DFT results

formula & space group & system & theory & remark & result \\
\hline
Tl2RuCl2Br4 & C2/m & (001) surface, film thickness 5.8 Å & DFT (PBEsol) & - & density of electronic states g(E) within roughly 0.2 eV on either side of the Fermi level 0.578 states/eV per atom; spin polarization P close to the Fermi level -95.91 %; largest atomic spin magnetic moment 1.221 μ_B \\
lanthanum bismuth oxide La3BiO & R-3m & O-site H, 1/9 substitution & DFT (PBEsol) & - & substitutional energy 5.16 eV \\
α-sodium antimony disulfide & - & (001) surface, film thickness 11.3 Å & HSE06 hybrid DFT & - & E_surf 0.17 J/m2 \\
alpha-PbO2-type SnO2 & Pbcn & Ca substituting for Sn, 1 in 8 & DFT (PBEsol) & - & substitutional energy 1.64 eV \\
ordered InAs0.4Sb0.6 & Cm & Sb-site Si (site 2 of 3), 1/9 substitution & PBEsol+D3(BJ) & doubtful: it includes the strain energy of another functional's geometry & substitutional energy 0.82 eV \\
iron cobalt boride Fe5Co3B4 & Amm2 & Fe-site Ru (next to 4 B, 5 Co and 6 Fe), 1/15 substitution & DFT (PBEsol) & - & density of electronic states g(E) within roughly 0.4 eV on either side of the Fermi level 0.854 states/eV per atom; spin polarization P close to the Fermi level -23.05 %; total spin magnetic moment of the cell 33.49 μ_B; largest atomic spin magnetic moment 1.972 μ_B \\
W2Co3Pt4 & C2/m & - & DFT (PBEsol) & - & density of electronic states g(E) within roughly 0.2 eV on either side of the Fermi level 0.871 states/eV per atom; spin polarization P close to the Fermi level -47.53 %; Hill shear modulus 136.1 GPa; Hill Young's modulus EH 353.0 GPa; largest atomic spin magnetic moment 1.183 μ_B; Poisson's ratio (Hill) 0.297 \\
GeHfO3 & R3m & Hf-site Zr, 1/9 substitution & GAM & doubtful: it includes the strain energy of another functional's geometry & substitutional energy 0.28 eV \\
intermetallic WPt3Cu2 & P4/mmm & - & DFT (PBEsol) & - & density of electronic states g(E) within roughly 0.4 eV on either side of the Fermi level 0.612 states/eV per atom \\
tantalum tungsten vanadium sulfide Ta2WVS8 & P3m1 & neutral vacant S site (site 5 of 8), 36 atoms/cell & r2SCAN+D3(BJ) & doubtful: the cells may be in different spin or electronic states, so their differences needn't come from the stated change & density of electronic states g(E) within roughly 0.4 eV on either side of the Fermi level 0.471 states/eV per atom; spin polarization P close to the Fermi level 8.32 %; total spin magnetic moment of the cell 3.068 μ_B \\
intermetallic SrAg5Al7 & Imm2 & Ag-site Pd (12-fold site), Pd doping level: 20% & vdW-DF-cx & - & density of electronic states g(E) within roughly 0.4 eV on either side of the Fermi level 0.300 states/eV per atom \\
CaCuAl & Pnma & (100) surface, 7.0 Å film & GAM & - & work function 3.54 eV \\
intermetallic TaPt & P4/mmm & (101) surface, film thickness 9.2 Å & r2SCAN meta-GGA & - & density of electronic states g(E) within roughly 0.2 eV on either side of the Fermi level 0.733 states/eV per atom \\
strontium orthosilicate & Fddd & (001) surface, film thickness 16.1 Å & mTASK & - & E_vac − E_VBM 5.64 eV \\
francium lutetium sulfide FrLuS2 & P63/mmc & (11-20) surface, film thickness 4.0 Å & HSE12 & - & EA 1.66 eV \\
rubidium zirconium bromide Rb2ZrBr6 & Fm-3m & (111) surface, film thickness 6.1 Å & HSE06 hybrid DFT & - & E_surf 0.04 J/m2 \\